Computed values

With PBE, we obtain for tetragonal YCu4Al8 (I4/mmm, no. 139) a volume per atom of 15.4 Å³/atom.